Calculations on the phosphorus-containing Σ = 3 (112)[1-10] symmetrical tilt boundary in face-centred cubic Ir (solute in interstitial positions, 1.38 per nm² of boundary area) with r²SCAN yield a shortest phosphorus-iridium distance of 2.20 angstrom, a Bader partial charge on the P solute of 0.42 e and a Δδn (normal expansion, relative to clean GB) of 0.13 angstrom.